{"formula": "AgPbAs", "sg": "P42/mmc", "xc": "PBEsol", "density of states within about 0.2 eV of the Fermi level [states/eV per atom]": 0.262}
{"formula": "Ga6AlP2As5", "sg": "R3m", "case": "+1% [0001] uniaxial strain", "xc": "r2SCAN", "hole mass (harmonic mean over directions) [m_e]": 0.182, "energy relative to the unstrained cell [meV/atom]": 0.968, "uniaxial stress, positive in tension [GPa]": 1.471}